First-principles data

Task: estimate the PET-OMAD-S (machine-learned potential) result for MoNb4 (I4/m) (-0.5% equibiaxial strain in (001)) (remark: without LO-TO splitting).
Answer: top optical phonon 214 cm⁻¹

Q: What does DFT (LDA) give for γ′-Co3Ti?
A: The theoretical band gap is 0.00 eV.

Q: What does PET-OMat-S (machine-learned potential) give for CdZnSnO4 (Imma) (remark: without LO-TO splitting)?
A: The top optical phonon is 559 cm⁻¹.

Task: estimate the PET-OMAD-S (machine-learned potential) result for Li5Pt (P4/mmm).
Answer: lowest optical phonon at the zone centre (negative if imaginary) 120.7 cm⁻¹